Calculated properties

| Formula | Symmetry | Theory | Average nearest-neighbor distance at the 11-coordinate Cs site [angstrom] |
|---|---|---|---|
| Cs2Ag2ThS4 | C2/m | r2SCAN | 3.737 |